Simulation summary

Calculations on Fd-3m TiW(111) [bcc (111)] on R-3m RbHoS2(10-14) with r2SCAN+rVV10 yield a minimum interfacial distance of 2.37 Å and an interface dipole Δ of 0.690 eV.
With r2SCAN+rVV10 with HSE06 band edges, we obtain for hexagonal WN(0001) on α-SeO2(100) (remark: this method failed a lab check: a barrier's change between two metals on one substrate) a ΦBn of 2.51 eV and a ΦBp of 2.51 eV.
Calculations on Ge3AsP2 (space group C2/m, No. 12) with rev-vdW-DF2 yield an E_form of -0.02 eV/atom.
Calculations on the rhombohedral Al6Ge5(11-20)/rhombohedral YOF(0001) interface with r2SCAN+rVV10 yield an ideal work of separation (W_sep) of 0.480 J/m^2, a minimum interfacial distance of 1.85 Å and an interface dipole Δ of 1.59 eV.
Calculations on the interface of ZnSe with Ge, (110) orientation, at the in-plane lattice constant of GaAs with HSE06 with spin–orbit coupling (remark: this method failed a lab check: barrier for electrons) yield a conduction-band edge of Ge above that of ZnSe of -0.0520 eV. Experimentally, the interface of Ge with ZnSe has a conduction band offset of 0.51 eV (ZnSe's edge is the higher, average of several measurements, amorphous and crystalline Ge, photoemission).
Calculations on hexagonal Mg(0001) on cubic CdTe(110) with r2SCAN+rVV10 with HSE06 band edges (remark: this method failed a lab check: a barrier's change between two metals on one substrate) yield a ΦBn of 0.115 eV and a ΦBp of 1.18 eV. As measured, Mg on CdTe has a Schottky barrier for electrons of 0.4 eV (low-resistivity n-type).
With r2SCAN+rVV10 with HSE06 band edges, we obtain for a cubic CdSe(110)/tetragonal Ca2ZnN2(001) junction a valence-band edge of CdSe above that of Ca2ZnN2 of -1.39 eV and a conduction-band edge of CdSe above that of Ca2ZnN2 of -1.60 eV.
Calculations on the monoclinic TaSe3(001)/hexagonal Cr2AlC(0001) interface with r2SCAN+rVV10 yield an ideal work of separation (W_sep) of 2.62 J/m^2, a minimum interfacial distance of 2.37 Å and a contact potential difference (CPD) of 0.865 eV.